Task: estimate the PBE0-D3(BJ)//ωB97X-D3(BJ) result for the gas-phase dissociative ionization e⁻ + SnH → Sn⁺ + H + 2 e⁻ (remark: not checked against measurements).
Answer: reaction threshold energy from thermochemistry at 0 K 9.62 eV

Task: estimate the r²SCAN-D4//ωB97X-D3(BJ) result for the gas-phase dissociative electron attachment e⁻ + SnMe3(NH2) → SnMe3⁻ + NH2 (remark: not checked against measurements).
Answer: reaction threshold energy from thermochemistry at 0 K 1.56 eV

Q: What does B2GP-PLYP-D3(BJ)//ωB97X-D3(BJ) give for the electron-induced heterolysis MoO₂(OH) → MoO₂⁺ + OH⁻ in the gas phase (remark: not checked against measurements; spin-contaminated)?
A: The reaction threshold energy from thermochemistry at 0 K is 11.77 eV.

Q: What does r²SCAN-D4//ωB97X-D3(BJ) give for the gas-phase dissociative electron attachment e⁻ + AsPhCl2 → AsCl2 + Ph⁻ (remark: not checked against measurements)?
A: The reaction threshold energy from thermochemistry at 0 K is 2.00 eV.

Q: What does r²SCAN-D4//ωB97X-D3(BJ) give for the gas-phase dissociative electron attachment e⁻ + PtBr2(CO) → PtBr(CO) + Br⁻ (remark: not checked against measurements)?
A: The reaction threshold energy from thermochemistry at 0 K is -0.86 eV.

Q: What does ωB97M-V//ωB97X-D3(BJ) give for the gas-phase dissociative electron attachment e⁻ + BMe2(NHtBu) → BMe2⁻ + NHtBu (remark: not checked against measurements)?
A: The reaction threshold energy from thermochemistry at 0 K is 5.51 eV.

Task: estimate the PBE0-D3(BJ)//ωB97X-D3(BJ) result for the gas-phase ion-pair formation e⁻ + YH(OMe)2 → Y(OMe)2⁺ + H⁻ + e⁻ (remark: not checked against measurements).
Answer: reaction threshold energy from thermochemistry at 0 K 7.64 eV

Q: What does PBE0-D3(BJ)//ωB97X-D3(BJ) give for the gas-phase dissociative ionization e⁻ + AsH2(SiMe3) → AsH(SiMe3)⁺ (rearranged) + H + 2 e⁻ (remark: not checked against measurements)?
A: The reaction threshold energy from thermochemistry at 0 K is 10.36 eV.

Q: What does ωB97M-V//ωB97X-D3(BJ) give for the gas-phase ion-pair formation e⁻ + Me2NNH2 → CH3NNH2⁺ + CH3⁻ + e⁻ (parent molecule: 1,1-dimethylhydrazine) (remark: not checked against measurements)?
A: The reaction threshold energy from thermochemistry at 0 K is 9.62 eV.

Q: What does B2GP-PLYP-D3(BJ)//ωB97X-D3(BJ) give for the gas-phase ion-pair formation e⁻ + WCpH2 → WCpH⁺ + H⁻ + e⁻ (remark: not checked against measurements; a ground state's spin is unsure)?
A: The reaction threshold energy from thermochemistry at 0 K is 8.69 eV.

Task: estimate the r²SCAN-D4//ωB97X-D3(BJ) result for Mn(CO)₂⁻ formation by electron attachment to gas-phase MnCl(CO)₂ with loss of a neutral chlorine atom (remark: not checked against measurements; a ground state's spin is unsure).
Answer: reaction threshold energy from thermochemistry at 0 K 3.12 eV

Task: estimate the r²SCAN-D4//ωB97X-D3(BJ) result for the Ti(OH)₂ + Cl⁻ channel of DEA to gaseous TiCl(OH)₂ (remark: not checked against measurements).
Answer: reaction threshold energy from thermochemistry at 0 K 1.40 eV